Formula, Space group, Case, Theory, Remark, Result, experiment
Ti, P6/mmm, "substitutional silicon impurity (Si_Ti) (11-fold site), 1 out of 36", PBEsol, -, DOS near EF (about ±0.4 eV) 1.154 states/eV per atom, -
Hf4NiGe4, C2/m, -, r2SCAN, -, cell volume per atom 17.1 A^3/atom, -
Cs2 S3 Te1 Y2, P3m1, "(11-20)-oriented surface, t_film = 6.2 Å", r2SCAN, -, E_surf 0.55 J/m2, -
Ta1 Ti5, P-62m, "(10-10)-oriented surface, t_film = 13.0 Å", r2SCAN, -, DOS near EF (about ±0.2 eV) 1.339 states/eV per atom, -
Cu2 Ga3 Zr2, P21/m, "neutral zirconium self-interstitial (Zr_i), 28-atom supercell", HSE06, -, DOS near EF (about ±0.4 eV) 0.302 states/eV per atom, -
Au2 In1 Sb1, Pmmn, "(100)-oriented surface, t_film = 4.4 Å", LDA, -, WF 4.49 eV, -
Mg1 Pt1 Sn1, P-62m, "aluminum replacing platinum (Al_Pt) (next to 3 Mg and 6 Sn), 1 out of 9", r2SCAN, -, unit-cell edge length a 7.449 Å; length of lattice vector c 3.624 Å; average nearest-neighbor distance at the 9-coordinate dopant site 2.846 Å; volumetric strain based on volume per atom 1.256 %, -
c-Zr3N4, I-43d, "Cu substituting for Zr, 16.7% Cu", r2SCAN+SOC, -, computed widest band gap in the vicinity of the Fermi level 0.912 eV; computed HOMO-LUMO energy gap ΔEHL 0.000 eV, "undoped Zr3N4 (cubic (c-Zr3N4), I-43d): band gap 1.6 eV"
Pb4 S1 Se3, Pmm2, "neutral selenium self-interstitial (Se_i), 32-atom supercell", r2SCAN+rVV10, -, computed widest band gap in the vicinity of the Fermi level 0.446 eV; computed HOMO-LUMO energy gap ΔEHL 0.446 eV, -
Ca1 F2, P42/mnm, -, PBEsol, -, isotropic shear modulus μ (Hill approximation) 23.80 GPa; VRH Young's modulus 64.06 GPa; elastic constant C11 77.02 GPa; elastic constant C12 66.12 GPa; elastic constant C13 52.23 GPa; elastic constant C33 139.6 GPa, "Ca1 F2 (Fm-3m): Young's modulus 96 GPa; Ca1 F2 (fluorite, Fm-3m): shear modulus 42.72 GPa (295.5 K, Hill average of single-crystal constants, pulse ultrasonic)"
H1 S2 Ta1, R3m, -, rev-vdW-DF2, -, cell volume per atom 15.0 A^3/atom, -
Be1 S2 Zn1, Pmc21, "(010)-oriented surface, t_film = 6.3 Å", LDA, -, ionization potential (IP) 6.30 eV, -
Cl1 Cu1 In2 Se3, Cm, "(010)-oriented surface, t_film = 10.2 Å", HSE06, -, electron affinity 4.28 eV, -
Cd6 Hg1 Se7, R3m, "neutral mercury antisite on the cadmium site (Hg_Cd) (site 3 of 6), 42-atom host supercell, chemical potentials taken from the elemental phases", PBEsol, -, energy of formation 0.75 eV, -
Al1 C2 Hf1, P4/mmm, "neutral carbon vacancy (V_C) (next to 4 Al and 2 Hf), 32-atom supercell", optB88-vdW, -, DOS near EF (about ±0.4 eV) 0.361 states/eV per atom, -
TiTaAlN, P-6m2, "(11-20) surface, 6.0 Å film", HSE06, -, DOS near EF (about ±0.2 eV) 0.425 states/eV per atom, -
Au1 Sb1 Sn2, R-3m, -, HSE06, -, DOS near EF (about ±0.2 eV) 0.353 states/eV per atom; average vF 11.50 10⁵ m/s, -
Pd3Au4Cu, C2/m, "neutral Pd vacancy (next to 8 Au and 4 Pd), 32-atom cell, from the pure elements", PBEsol, -, energy of formation 1.09 eV, -
K2NaMnCl6, I4/m, "neutral Cl interstitial, 30-atom cell", PBEsol, doubtful: this method may have relaxed the cell to another structure than the given one, computed widest band gap in the vicinity of the Fermi level 0.536 eV; computed HOMO-LUMO energy gap ΔEHL 0.226 eV, -
Hg4 Se1 Te4 Zn1, P1, -, r2SCAN, -, mixing energy relative to Zn5SeTe4 and Hg5SeTe4 in the I-4 structure 2.926 meV per atom, -
LiRhGa2, Fm-3m, "Fe substituting for Rh, 1 in 8", r2SCAN, -, unit-cell edge length a 5.999 Å; average nearest-neighbor distance at the 8-coordinate dopant site 2.555 Å; volumetric strain based on volume per atom -0.409 %, -
Ta, Im-3m, "(001)-oriented surface, t_film = 4.9 Å", HSEsol, -, WF 3.76 eV, "work function 4.15 eV (single crystal, (001) face)"
Rh2 Sn2 Sr1, P4/nmm, -, PBEsol, -, DOS near EF (about ±0.2 eV) 0.540 states/eV per atom; isotropic shear modulus μ (Hill approximation) 29.33 GPa; VRH Young's modulus 80.33 GPa; elastic constant C11 136.8 GPa; elastic constant C12 75.36 GPa; elastic constant C13 90.73 GPa, -
cubic spinel CuCr2O4, -, "nickel replacing chromium (Ni_Cr), 25% Ni doping", optB86b-vdW, -, DOS near EF (about ±0.4 eV) 0.588 states/eV per atom; spin polarization near EF 87.70 %; net μ_spin per cell 8 Bohr magnetons; max. atomic spin moment ms 2.443 Bohr magnetons, -